Simulation summary

We ran DFT (r2SCAN) on a C dangling bond (backed by three Si) with added F near the interface of nitrided SiO2 on the polar faces of 4H-SiC (1.0 Å into the 4H-SiC from interface 2, the C face, (000-1), of 4H-SiC against nitrided SiO2) (remark: one site in one model; shallow levels aren't counted; a lower structure may be missing) and found that its stable charge across the gap of 4H-SiC is 0.00 e.